First-principles data

A sheet of Ni2SeTe [P4mm] (1 layer) was studied in PBE+D3(BJ), where its E_f equals 0.0 eV atom⁻¹.